DFT results

formula & symmetry & system & method & remark & hole mass (harmonic mean over directions) [m_e] \\
\hline
ZrGeO$_{4}$ (zirconium orthogermanate) & P2/c & - & LDA+U & doubtful & 2.391 \\
AlInO$_{3}$ & R32 & - & LDA & doubtful & 1.767 \\
Sr$_{3}$BaF$_{8}$ & R$\bar{3}$m & +1% biaxial strain in the (0001) plane, other dimensions held & PBEsol & doubtful & 2.886 \\
Zn$_{6}$CdMgS$_{8}$ & P$\bar{4}$2m & - & PBE+D3(BJ) & - & 0.417 \\
Al$_{2}$GaYN$_{4}$ & Pmmm & - & AM05 & doubtful & 0.694 \\
Al$_{2}$YLuO$_{6}$ & P4/mmm & - & r2SCAN & - & 0.750 \\
Mg$_{3}$PbS$_{4}$ & R3m & at 3 GPa & BLYP & doubtful & 2.105 \\
ZrSiC$_{2}$ & P3m1 & - & GLLB-SC & - & 2.316 \\
MoW$_{2}$O$_{9}$ & Cmmm & +2.25% shear strain between [100] and [010] & mBJ & doubtful & 2.017 \\
SiO2 & C2 & - & PBEsol & doubtful & 4.645 \\
orthorhombic magnesium silicon nitride & - & +2% biaxial strain in the (010) plane & PBE+D3 & - & 1.443 \\
MgSiO$_{3}$ (magnesium metasilicate) & R32 & - & WC & doubtful & 2.646 \\